First-principles data

Calculations on a 2D sheet of tin molybdenum sulfide SnMoS4 (biaxially strained in plane by +0.8%) with HSE12s yield an ionization potential of 6.2 eV.
Calculations on a sheet of AlSe (+2% biaxial strain in its plane) with r²SCAN yield an ionization potential of 5.9 eV.
Calculations on a sheet of W2S2SeTe with WC+SOC (remark: doubtful) yield an ionization potential of 5.3 eV.
With LDA, we obtain for a 2D sheet of zirconium triselenide (biaxially strained in plane by +2.4%) an ionization potential of 5.6 eV.
With TASK, we obtain for a 2D sheet of GeBi2Se4 (remark: doubtful) an ionization potential of 4.8 eV.
With HSE06@PBE, we obtain for a sheet of InTe (on the lattice of InSe) an ionization potential of 5.2 eV.
Calculations on a 2D sheet of scandium aluminum chloride ScAlCl6 (biaxially strained in plane by +0.75%) with HSE06 yield an ionization potential of 9.0 eV.
With HSE06@PBE, we obtain for a sheet of SnSe an ionization potential of 4.3 eV.
With PBEsol, we obtain for a 2D sheet of indium(II) selenide an ionization potential of 6.0 eV.
Calculations on a sheet of SnS2 with HSE06@PBE yield an ionization potential of 7.4 eV.
With PBEsol, we obtain for a 2D sheet of ordered AlTe0.5Se0.5 (remark: doubtful) an ionization potential of 5.3 eV.
Calculations on a 2D sheet of ordered SnSe0.75Te0.25 (biaxially strained in plane by +1.5%) with HSE06 yield an ionization potential of 4.8 eV.
Calculations on a 2D sheet of ScGeBiTe4 (biaxially strained in plane by +1.5%) with PBEsol (remark: doubtful) yield an ionization potential of 5.8 eV.
With optB88-vdW, we obtain for a 2D sheet of stannic oxide an ionization potential of 8.9 eV.
With SCAN, we obtain for a 2D sheet of ordered Sn0.5Ge0.5Se2 an ionization potential of 6.1 eV.
Calculations on a 2D sheet of ZrSnS2Se2 (biaxially strained in plane by -0.5%) with r²SCAN+rVV10 (remark: doubtful) yield an ionization potential of 6.4 eV.
Calculations on a 2D sheet of platinum(IV) oxide (using the SnO2 cell parameters) with HSE06@PBE yield an ionization potential of 8.0 eV.
With HSE06@PBE, we obtain for a sheet of Sb4SSeTe4 (-2% uniaxial strain along a shortest lattice vector) (remark: doubtful) an ionization potential of 5.0 eV.
Calculations on a 2D sheet of NbSe2Cl2 (uniaxial strain of -1% in the sheet plane, transverse to the shortest primitive vector) with HLE17 yield an ionization potential of 6.9 eV.
With HSE06, we obtain for a 2D sheet of Ge2Bi2Te5 an ionization potential of 5.4 eV.
With GAM, we obtain for a sheet of W2S3Te (remark: doubtful) an ionization potential of 5.7 eV.
Calculations on a 2D sheet of SnGeS3 (biaxially strained in plane by +1%) with SCAN yield an ionization potential of 6.1 eV.
Calculations on a 2D sheet of lead diiodide with WC yield an ionization potential of 6.3 eV.
Calculations on a 2D sheet of WSSe with SCAN (remark: doubtful) yield an ionization potential of 6.0 eV.